First-principles data

Crystal, Space group, Method, Excess of the least direct gap over the band gap by DD-r2SCANH [eV]
orthorhombic strontium metaplumbate, Pnma, DD-r2SCANH with spin-orbit coupling, 0.00
barium beryllium hafnium oxide Ba2Be2HfO6, C222, DD-r2SCANH with spin-orbit coupling, 0.20
RbLiB2O4, P21, DD-r2SCANH with spin-orbit coupling, 0.10
yttrium protactinium oxide YPaO4, I4_1/amd, DD-r2SCANH with spin-orbit coupling, 0.20
InYSe2Br2, Pmm2, DD-r2SCANH with spin-orbit coupling, 0.03
CdAs2 (cadmium diarsenide), Pna2_1, DD-r2SCANH with spin-orbit coupling, 0.01
La2NCl3, P4_2/mcm, DD-r2SCANH with spin-orbit coupling, 0.16
cesium lead fluoride Cs2PbF6, Fm-3m, DD-r2SCANH with spin-orbit coupling, 0.00
strontium beryllium oxide Sr3Be2O5, P2_1/c, DD-r2SCANH with spin-orbit coupling, 0.08
scheelite lanthanum orthoniobate, -, DD-r2SCANH with spin-orbit coupling, 0.09
Ba2PdUO6, I4/m, DD-r2SCANH with spin-orbit coupling, 0.03
B4O5F2, Pna2_1, DD-r2SCANH, 0.00
strontium nickel fluoride SrNiF6, R-3m, DD-r2SCANH with spin-orbit coupling, 0.00
zircon-type lutetium(III) phosphate, -, DD-r2SCANH with spin-orbit coupling, 0.00
KNaAl2S4, I-4, DD-r2SCANH, 0.01
Cs2CuScCl6, Fm-3m, DD-r2SCANH with spin-orbit coupling, 0.08
lanthanum platinum oxide La2PtO2, P-3m1, DD-r2SCANH with spin-orbit coupling, 0.00
Be4OF6, P42/nmc, DD-r2SCANH, 0.00
BeBF5, Cmc2_1, DD-r2SCANH, 0.00
BaZnC2O6, P6_3/m, DD-r2SCANH with spin-orbit coupling, 0.07
RhSbO4, I4_1md, DD-r2SCANH with spin-orbit coupling, 0.16
PbNa2P4O12, I4/mcm, DD-r2SCANH with spin-orbit coupling, 0.00
TlV3O8, P21/m, DD-r2SCANH with spin-orbit coupling, 0.00
PbCs2I2Cl2, I4/mmm, DD-r2SCANH with spin-orbit coupling, 0.00
radium hafnium oxide Ra2HfO4, I4/mmm, DD-r2SCANH with spin-orbit coupling, 0.03
alpha-Sr3(PO4)2, R-3m, DD-r2SCANH with spin-orbit coupling, 0.15
Ba2GeS4, Pnma, DD-r2SCANH with spin-orbit coupling, 0.00
magnesium beryllium phosphide MgBe2P2, P-3m1, DD-r2SCANH, 2.14
Cs2HfF6 (caesium hexafluorohafnate), Fm-3m, DD-r2SCANH with spin-orbit coupling, 0.05
γ-trisilicon tetranitride, -, DD-r2SCANH, 0.03
Cu2MoSe4, P-42c, DD-r2SCANH with spin-orbit coupling, 0.31
TlSrI3, R3c, DD-r2SCANH with spin-orbit coupling, 0.04